Computed values

| Formula | Space group | Case | Method | ΔE (vs. P3m1 phase) [meV atom⁻¹] |
|---|---|---|---|---|
| 6H-silicon carbide | No. 186 | started as P63mc (form 1) | GFN1-xTB (tight binding) | -3.73 |